Calculated properties

chalcopyrite AgAlS2 (space group I-42d) by HSE06's gap, shifted by Allen-Heine-Cardona theory (r²SCAN) and a learned potential's expansion (of a structure that only it relaxed) → renormalized bandgap at 300 K with phonons from r²SCAN 2.93 eV
ZnO by HSE06's gap, shifted by Allen-Heine-Cardona theory (r²SCAN) and a learned potential's expansion (of a structure that only it relaxed) → renormalized bandgap at 300 K with phonons from r²SCAN 2.24 eV
Be$_{2}$C (space group Fm-3m) by HSE06's gap, shifted by Allen-Heine-Cardona theory (r²SCAN) and a learned potential's expansion (of a structure that only it relaxed) → renormalized bandgap at 300 K with phonons from r²SCAN 1.67 eV